Calculated properties

marcasite-type RuSb2, p-type carriers
functional: HSE06+SOC
Seebeck coefficient (1e+18 cm⁻³ doping, 900 K): 179 μV K⁻¹
Seebeck coefficient (1e+19 cm⁻³ doping, 900 K): 370 μV K⁻¹
Seebeck coefficient (1e+20 cm⁻³ doping, 900 K): 308 μV K⁻¹
Seebeck coefficient (1e+21 cm⁻³ doping, 900 K): 152 μV K⁻¹

GeNb2O6 (Cc), holes
functional: HSE06+SOC
Seebeck coefficient (1e+18 cm⁻³ doping, 900 K): 734 μV K⁻¹
Seebeck coefficient (1e+19 cm⁻³ doping, 900 K): 536 μV K⁻¹
Seebeck coefficient (1e+20 cm⁻³ doping, 900 K): 338 μV K⁻¹
Seebeck coefficient (1e+21 cm⁻³ doping, 900 K): 148 μV K⁻¹

CsKCl2O8 (R-3m, rhombohedral), p-type carriers
functional: HSE06+SOC
remark: The holes are so heavy that they may hop rather than move in bands, which the calculation assumes
Seebeck coefficient (1e+18 cm⁻³ doping, 900 K): 916 μV K⁻¹
Seebeck coefficient (1e+19 cm⁻³ doping, 900 K): 718 μV K⁻¹
Seebeck coefficient (1e+20 cm⁻³ doping, 900 K): 519 μV K⁻¹
Seebeck coefficient (1e+21 cm⁻³ doping, 900 K): 320 μV K⁻¹

Ga2Th (P6/mmm, hexagonal), free carriers (electrons)
functional: r²SCAN+SOC
remark: The undoped crystal's own electrons and holes change the coefficient by 10 μV/K or more up to 10²¹ per cm³ at 300 K, up to 10²¹ at 600 K and up to 10²¹ at 900 K, and the second set's often at heavier doping and lower temperature too. Those values hang on the overlap, and on giving electrons and holes the same relaxation time. r2SCAN can close a real gap
Seebeck coefficient (1e+18 cm⁻³ doping, 900 K): -57 μV K⁻¹
Seebeck coefficient (1e+19 cm⁻³ doping, 900 K): -57 μV K⁻¹
Seebeck coefficient (1e+20 cm⁻³ doping, 900 K): -59 μV K⁻¹
Seebeck coefficient (1e+21 cm⁻³ doping, 900 K): -65 μV K⁻¹

monoclinic WMgO4, p-type carriers
functional: HSE06+SOC
Seebeck coefficient (1e+18 cm⁻³ doping, 900 K): 867 μV K⁻¹
Seebeck coefficient (1e+19 cm⁻³ doping, 900 K): 669 μV K⁻¹
Seebeck coefficient (1e+20 cm⁻³ doping, 900 K): 470 μV K⁻¹
Seebeck coefficient (1e+21 cm⁻³ doping, 900 K): 273 μV K⁻¹

C6H4Cu2N4S2 (P2_1/c, monoclinic), free carriers (electrons)
functional: HSE06+SOC
Seebeck coefficient (1e+18 cm⁻³ doping, 900 K): -767 μV K⁻¹
Seebeck coefficient (1e+19 cm⁻³ doping, 900 K): -569 μV K⁻¹
Seebeck coefficient (1e+20 cm⁻³ doping, 900 K): -370 μV K⁻¹
Seebeck coefficient (1e+21 cm⁻³ doping, 900 K): -163 μV K⁻¹

V2Sr2O7 (C2/m, monoclinic), free carriers (electrons)
functional: HSE06+SOC
Seebeck coefficient (1e+18 cm⁻³ doping, 900 K): -825 μV K⁻¹
Seebeck coefficient (1e+19 cm⁻³ doping, 900 K): -627 μV K⁻¹
Seebeck coefficient (1e+20 cm⁻³ doping, 900 K): -429 μV K⁻¹
Seebeck coefficient (1e+21 cm⁻³ doping, 900 K): -231 μV K⁻¹

Rb4Mg3H10 (Cmce), holes
functional: HSE06+SOC
Seebeck coefficient (1e+18 cm⁻³ doping, 900 K): 760 μV K⁻¹
Seebeck coefficient (1e+19 cm⁻³ doping, 900 K): 561 μV K⁻¹
Seebeck coefficient (1e+20 cm⁻³ doping, 900 K): 364 μV K⁻¹
Seebeck coefficient (1e+21 cm⁻³ doping, 900 K): 171 μV K⁻¹

CaAl2Te4 (P4/nbm), electrons
functional: HSE06+SOC
Seebeck coefficient (1e+18 cm⁻³ doping, 900 K): -522 μV K⁻¹
Seebeck coefficient (1e+19 cm⁻³ doping, 900 K): -329 μV K⁻¹
Seebeck coefficient (1e+20 cm⁻³ doping, 900 K): -164 μV K⁻¹

YPSe4 (P-1, triclinic), p-type carriers
functional: r²SCAN+SOC
Seebeck coefficient (1e+18 cm⁻³ doping, 900 K): 742 μV K⁻¹
Seebeck coefficient (1e+19 cm⁻³ doping, 900 K): 549 μV K⁻¹
Seebeck coefficient (1e+20 cm⁻³ doping, 900 K): 351 μV K⁻¹
Seebeck coefficient (1e+21 cm⁻³ doping, 900 K): 156 μV K⁻¹

Y2Se3 (Fddd, orthorhombic), free carriers (electrons)
functional: r²SCAN+SOC
Seebeck coefficient (1e+18 cm⁻³ doping, 900 K): -642 μV K⁻¹
Seebeck coefficient (1e+19 cm⁻³ doping, 900 K): -445 μV K⁻¹
Seebeck coefficient (1e+20 cm⁻³ doping, 900 K): -251 μV K⁻¹
Seebeck coefficient (1e+21 cm⁻³ doping, 900 K): -86 μV K⁻¹

NbSnF7 (P2_1/m, monoclinic), p-type carriers
functional: HSE06+SOC
Seebeck coefficient (1e+18 cm⁻³ doping, 900 K): 815 μV K⁻¹
Seebeck coefficient (1e+19 cm⁻³ doping, 900 K): 616 μV K⁻¹
Seebeck coefficient (1e+20 cm⁻³ doping, 900 K): 418 μV K⁻¹
Seebeck coefficient (1e+21 cm⁻³ doping, 900 K): 216 μV K⁻¹

Al2Si4O10(O2) (P-1), electrons
functional: HSE06+SOC
remark: The electrons are so heavy that they may hop rather than move in bands, which the calculation assumes
Seebeck coefficient (1e+18 cm⁻³ doping, 900 K): -742 μV K⁻¹
Seebeck coefficient (1e+19 cm⁻³ doping, 900 K): -543 μV K⁻¹
Seebeck coefficient (1e+20 cm⁻³ doping, 900 K): -344 μV K⁻¹
Seebeck coefficient (1e+21 cm⁻³ doping, 900 K): -140 μV K⁻¹

Be17Nb2 (R-3m, rhombohedral), free carriers (electrons)
functional: r²SCAN+SOC
remark: The undoped crystal's own electrons and holes change the coefficient by 10 μV/K or more up to 10²¹ per cm³ at 300 K, up to 10²¹ at 600 K and up to 10²¹ at 900 K, and the second set's often at heavier doping and lower temperature too. Those values, of which some even have their sign reversed, hang on the overlap, and on giving electrons and holes the same relaxation time
Seebeck coefficient (1e+18 cm⁻³ doping, 900 K): 11 μV K⁻¹
Seebeck coefficient (1e+19 cm⁻³ doping, 900 K): 11 μV K⁻¹
Seebeck coefficient (1e+20 cm⁻³ doping, 900 K): 11 μV K⁻¹
Seebeck coefficient (1e+21 cm⁻³ doping, 900 K): 16 μV K⁻¹

Hf2ZnSrN4 (Cmcm, orthorhombic), p-type carriers
functional: HSE06+SOC
Seebeck coefficient (1e+18 cm⁻³ doping, 900 K): 730 μV K⁻¹
Seebeck coefficient (1e+19 cm⁻³ doping, 900 K): 532 μV K⁻¹
Seebeck coefficient (1e+20 cm⁻³ doping, 900 K): 341 μV K⁻¹
Seebeck coefficient (1e+21 cm⁻³ doping, 900 K): 170 μV K⁻¹

Ga2GeO5 (Cmcm, orthorhombic), free carriers (electrons)
functional: HSE06+SOC
Seebeck coefficient (1e+18 cm⁻³ doping, 900 K): -477 μV K⁻¹
Seebeck coefficient (1e+19 cm⁻³ doping, 900 K): -282 μV K⁻¹
Seebeck coefficient (1e+20 cm⁻³ doping, 900 K): -113 μV K⁻¹

InBr3 (C2/m, monoclinic), free carriers (electrons)
functional: r²SCAN+SOC
Seebeck coefficient (1e+18 cm⁻³ doping, 900 K): -695 μV K⁻¹
Seebeck coefficient (1e+19 cm⁻³ doping, 900 K): -497 μV K⁻¹
Seebeck coefficient (1e+20 cm⁻³ doping, 900 K): -304 μV K⁻¹
Seebeck coefficient (1e+21 cm⁻³ doping, 900 K): -128 μV K⁻¹

KCd(CO3)F (P-6c2), holes
functional: r²SCAN+SOC
remark: The holes are so heavy that they may hop rather than move in bands, which the calculation assumes
Seebeck coefficient (1e+18 cm⁻³ doping, 900 K): 869 μV K⁻¹
Seebeck coefficient (1e+19 cm⁻³ doping, 900 K): 670 μV K⁻¹
Seebeck coefficient (1e+20 cm⁻³ doping, 900 K): 472 μV K⁻¹
Seebeck coefficient (1e+21 cm⁻³ doping, 900 K): 271 μV K⁻¹

CaPO3F·2H2O (P-1, triclinic), p-type carriers
functional: HSE06+SOC
remark: The holes are so heavy that they may hop rather than move in bands, which the calculation assumes
Seebeck coefficient (1e+18 cm⁻³ doping, 900 K): 814 μV K⁻¹
Seebeck coefficient (1e+19 cm⁻³ doping, 900 K): 616 μV K⁻¹
Seebeck coefficient (1e+20 cm⁻³ doping, 900 K): 417 μV K⁻¹
Seebeck coefficient (1e+21 cm⁻³ doping, 900 K): 216 μV K⁻¹

Mg3Hf2ZrN6 (C2/m), holes
functional: r²SCAN+SOC
Seebeck coefficient (1e+18 cm⁻³ doping, 900 K): 760 μV K⁻¹
Seebeck coefficient (1e+19 cm⁻³ doping, 900 K): 563 μV K⁻¹
Seebeck coefficient (1e+20 cm⁻³ doping, 900 K): 366 μV K⁻¹
Seebeck coefficient (1e+21 cm⁻³ doping, 900 K): 180 μV K⁻¹

Sr2GeTe2S2 (P2_1/m, monoclinic), free carriers (electrons)
functional: r²SCAN+SOC
remark: The undoped crystal's own electrons and holes change the coefficient by 10 μV/K or more up to 10¹⁹ per cm³ at 900 K, and the second set's often at heavier doping and lower temperature too. Those values hang on the gap, and on giving electrons and holes the same relaxation time. r2SCAN usually makes a gap too narrow. HSE06 gives these bands a gap of 0.99 eV
Seebeck coefficient (1e+18 cm⁻³ doping, 900 K): -298 μV K⁻¹
Seebeck coefficient (1e+19 cm⁻³ doping, 900 K): -367 μV K⁻¹
Seebeck coefficient (1e+20 cm⁻³ doping, 900 K): -194 μV K⁻¹
Seebeck coefficient (1e+21 cm⁻³ doping, 900 K): -86 μV K⁻¹

ScYN2 (P4/mmm, tetragonal), p-type carriers
functional: HSE06+SOC
Seebeck coefficient (1e+18 cm⁻³ doping, 900 K): 553 μV K⁻¹
Seebeck coefficient (1e+19 cm⁻³ doping, 900 K): 463 μV K⁻¹
Seebeck coefficient (1e+20 cm⁻³ doping, 900 K): 273 μV K⁻¹
Seebeck coefficient (1e+21 cm⁻³ doping, 900 K): 120 μV K⁻¹

SrBa5O6 (C2/m, monoclinic), free carriers (electrons)
functional: r²SCAN+SOC
Seebeck coefficient (1e+18 cm⁻³ doping, 900 K): -657 μV K⁻¹
Seebeck coefficient (1e+19 cm⁻³ doping, 900 K): -459 μV K⁻¹
Seebeck coefficient (1e+20 cm⁻³ doping, 900 K): -264 μV K⁻¹
Seebeck coefficient (1e+21 cm⁻³ doping, 900 K): -93 μV K⁻¹

SnI2 (C2/m), holes
functional: HSE06+SOC
Seebeck coefficient (1e+18 cm⁻³ doping, 900 K): 677 μV K⁻¹
Seebeck coefficient (1e+19 cm⁻³ doping, 900 K): 479 μV K⁻¹
Seebeck coefficient (1e+20 cm⁻³ doping, 900 K): 284 μV K⁻¹
Seebeck coefficient (1e+21 cm⁻³ doping, 900 K): 103 μV K⁻¹